Calculated properties

trigonal Bi2CoO6 (P-31m) by r²SCAN => elastic constant C13 85.25 GPa, elastic constant C33 139.9 GPa, elastic constant C44 56.56 GPa, largest spin moment on one atom 2.729 μB, Poisson's ratio (Hill average) 0.348, longitudinal speed of sound in a polycrystal 4.746 km/s
tetragonal CdNi8 (I4/mmm) by r²SCAN => elastic constant C13 153.0 GPa, elastic constant C33 259.6 GPa, elastic constant C44 115.2 GPa, largest spin moment on one atom 0.732 μB, Poisson's ratio (Hill average) 0.308, longitudinal speed of sound in a polycrystal 5.609 km/s
Ba2CaSe3 (P-3m1) by PBEsol => elastic constant C13 31.87 GPa, elastic constant C33 69.69 GPa, elastic constant C44 33.98 GPa, Poisson's ratio (Hill average) 0.260, longitudinal speed of sound in a polycrystal 3.983 km/s, transverse speed of sound in a polycrystal 2.267 km/s
rhombohedral F6SbTl (R-3) by PBEsol => elastic constant C13 8.42 GPa, elastic constant C33 33.26 GPa, elastic constant C44 5.45 GPa, Poisson's ratio (Hill average) 0.291, longitudinal speed of sound in a polycrystal 2.196 km/s, transverse speed of sound in a polycrystal 1.192 km/s
tetragonal Mn4Mo5Ti (P4/mmm) by PBEsol => elastic constant C13 206.1 GPa, elastic constant C33 224.3 GPa, elastic constant C44 73.50 GPa, largest spin moment on one atom 0.913 μB, Poisson's ratio (Hill average) 0.402, longitudinal speed of sound in a polycrystal 5.585 km/s
CuLi2IrH6 (P-3m1) by SG4 => elastic constant C13 0.59 GPa, elastic constant C33 230.2 GPa, elastic constant C44 1.57 GPa, Poisson's ratio (Hill average) 0.316
tetragonal MnPd6Ti (P4/mmm), 10 GPa by r²SCAN => elastic constant C13 197.7 GPa, elastic constant C33 289.2 GPa, elastic constant C44 125.2 GPa, largest spin moment on one atom 4.205 μB, Poisson's ratio (Hill average) 0.335, longitudinal speed of sound in a polycrystal 5.573 km/s
tetragonal Cd4MgSe5 (I-4) by PBEsol => elastic constant C13 45.46 GPa, elastic constant C33 62.51 GPa, elastic constant C44 22.05 GPa, Poisson's ratio (Hill average) 0.366, longitudinal speed of sound in a polycrystal 3.705 km/s, transverse speed of sound in a polycrystal 1.704 km/s
tetragonal Al2FeInRh4 (P4/mmm) by r²SCAN (remark: not the ground state) => elastic constant C13 166.5 GPa, elastic constant C33 267.8 GPa, elastic constant C44 105.4 GPa, largest spin moment on one atom 3.483 μB, Poisson's ratio (Hill average) 0.324, longitudinal speed of sound in a polycrystal 5.755 km/s
tetragonal FeHfMnSn2 (I-4m2) by r²SCAN => elastic constant C13 82.02 GPa, elastic constant C33 140.8 GPa, elastic constant C44 41.51 GPa, largest spin moment on one atom 3.667 μB, orbital moment of the most magnetic element 0.014 μB, Poisson's ratio (Hill average) 0.382
WRu2Ga (P4/mmm) by r²SCAN => elastic constant C13 237.1 GPa, elastic constant C33 350.2 GPa, elastic constant C44 153.6 GPa, Poisson's ratio (Hill average) 0.317, longitudinal speed of sound in a polycrystal 5.647 km/s, transverse speed of sound in a polycrystal 2.921 km/s
CrFeCo4Al2 (R-3m) by PBEsol => elastic constant C13 111.4 GPa, elastic constant C33 431.2 GPa, elastic constant C44 91.94 GPa, largest spin moment on one atom 2.725 μB, Poisson's ratio (Hill average) 0.288, longitudinal speed of sound in a polycrystal 6.983 km/s